Computed values

Q: What does OFR2 give for HfIn2Al in I-4m2?
A: The density of electronic states g(E) within roughly 0.2 eV on either side of the Fermi level is 0.327 states/eV per atom and the Fermi-surface average of vF is 6.800 10⁵ m/s.

Q: What does r2SCAN+rVV10 give for dinickel silicide in Pmmn?
A: The density of electronic states g(E) within roughly 0.2 eV on either side of the Fermi level is 0.388 states/eV per atom, the orientationally averaged unscreened plasma frequency is 4.321 eV and the ⟨ρλ⟩ (orientational average) is 12.82 10⁻¹⁶ Ω m².
As measured, Ni2Si (Pnma) has a plasma energy of 2.4 eV (optical).

Q: What does r2SCAN-L give for TiMo4Al3 in I4/mmm?
A: The density of electronic states g(E) within roughly 0.2 eV on either side of the Fermi level is 0.592 states/eV per atom.

Q: What does WC give for MgMoAu2 in P4/mmm (keeping the MgMoIr2 lattice)?
A: The density of electronic states g(E) within roughly 0.2 eV on either side of the Fermi level is 0.426 states/eV per atom and the Fermi-surface average of vF is 5.599 10⁵ m/s.

Task: estimate the DFT-HSE06 result for RuRh2Ga3 in P4/mmm.
Answer: density of electronic states g(E) within roughly 0.2 eV on either side of the Fermi level 0.173 states/eV per atom

Q: What does DFT-HSE06 give for TaNiAl in Imma (on the lattice of TaAgAl)?
A: The density of electronic states g(E) within roughly 0.2 eV on either side of the Fermi level is 0.696 states/eV per atom.

Q: What does DFT-PBEsol give for ScPd4InGa2 in P4/mmm?
A: The density of electronic states g(E) within roughly 0.2 eV on either side of the Fermi level is 0.453 states/eV per atom.

Q: What does DFT-HSE06 give for Ta2Hf2MoP5 in P-6m2 (keeping the Ta2Nb2MoP5 lattice)?
A: The density of electronic states g(E) within roughly 0.2 eV on either side of the Fermi level is 0.456 states/eV per atom.

Q: What does optB86b-vdW give for YNiGa in P-6m2?
A: The density of electronic states g(E) within roughly 0.2 eV on either side of the Fermi level is 0.775 states/eV per atom and the Fermi-surface average of vF is 4.360 10⁵ m/s.

Q: What does DFT (LDA) give for In2SbAlAs4 in R3m?
A: The density of electronic states g(E) within roughly 0.2 eV on either side of the Fermi level is 0.146 states/eV per atom.

Q: What does rev-vdW-DF2 give for LaYPt2B2N2 in P4mm?
A: The density of electronic states g(E) within roughly 0.2 eV on either side of the Fermi level is 0.269 states/eV per atom.

Task: estimate the DFT-PBEsol result for Sc3ZrCu2 in P4/mmm (biaxially strained by +2.4% in the (001) plane, cell otherwise fixed).
Answer: density of electronic states g(E) within roughly 0.2 eV on either side of the Fermi level 0.923 states/eV per atom, strain energy 13.12 meV per atom and mean in-plane stress σ∥ (positive = tensile) 4.462 GPa

Task: estimate the DFT-PBEsol result for Sc2GeSe in P63/mmc.
Answer: density of electronic states g(E) within roughly 0.2 eV on either side of the Fermi level 0.297 states/eV per atom

Q: What does DFT-r2SCAN give for ZrRuAg2 in I4/mmm?
A: The density of electronic states g(E) within roughly 0.2 eV on either side of the Fermi level is 0.374 states/eV per atom, the Fermi-surface average of vF is 3.993 10⁵ m/s, the orientationally averaged unscreened plasma frequency is 3.444 eV, the in-plane Drude plasma frequency is 3.047 eV, the c-axis Drude plasma frequency is 4.124 eV and the ⟨ρλ⟩ (orientational average) is 21.60 10⁻¹⁶ Ω m².

Task: estimate the DFT-HSE06 result for YSc2S3 in P-3m1.
Answer: density of electronic states g(E) within roughly 0.2 eV on either side of the Fermi level 0.429 states/eV per atom, G_VRH 54.02 GPa, isotropic Young's modulus in the Voigt–Reuss–Hill (VRH) scheme 138.5 GPa, C11 173.7 GPa, C12 57.70 GPa and C13 86.44 GPa

Task: estimate the DFT (LDA) result for GeCu3 in P63/mmc.
Answer: density of electronic states g(E) within roughly 0.2 eV on either side of the Fermi level 0.269 states/eV per atom

Task: estimate the HISS result for AlIn2Te2S2 in Cm.
Answer: density of electronic states g(E) within roughly 0.2 eV on either side of the Fermi level 0.229 states/eV per atom

Q: What does SCAN give for NbIr in P4/mmm (uniaxially strained by -1% along [100])?
A: The density of electronic states g(E) within roughly 0.2 eV on either side of the Fermi level is 0.769 states/eV per atom and the Fermi-surface average of vF is 6.402 10⁵ m/s.

Q: What does vdW-DF2 give for Hf2TiC3 in I4/mmm?
A: The density of electronic states g(E) within roughly 0.2 eV on either side of the Fermi level is 0.142 states/eV per atom.

Q: What does DFT (LDA) give for Cu6AlGe in P-6m2?
A: The density of electronic states g(E) within roughly 0.2 eV on either side of the Fermi level is 0.312 states/eV per atom.

Task: estimate the AM05 result for RuCuP in F-43m.
Answer: density of electronic states g(E) within roughly 0.2 eV on either side of the Fermi level 0.483 states/eV per atom and Fermi-surface average of vF 6.183 10⁵ m/s

Q: What does SOGGA11 give for SrGaSn3 in I4mm?
A: The density of electronic states g(E) within roughly 0.2 eV on either side of the Fermi level is 0.420 states/eV per atom.

Q: What does HISS give for Sc4TiC4 in I4/m?
A: The density of electronic states g(E) within roughly 0.2 eV on either side of the Fermi level is 0.413 states/eV per atom.

Q: What does rVV10 give for CrIrTe in Cmcm?
A: The density of electronic states g(E) within roughly 0.2 eV on either side of the Fermi level is 0.432 states/eV per atom.